Crystal & System & Functional & Remark & Frozen-atom removal energy (to take neutral Cl far away with every atom frozen) [eV] \\
\hline
initially bare Cu(111), then modified (added Cl: 9.1 per nm²) & recoil ejection of Cl from the surface, kick along the outward normal to the Cl atom, which has 3 Cl-Cu bonds to the surface and is outermost, 0.66 nm² cell at 0 K & RPBE on r2SCAN geometries & the same calculation in r2SCAN missed its lab check on differences between elements' cohesive energies & 1.97 \\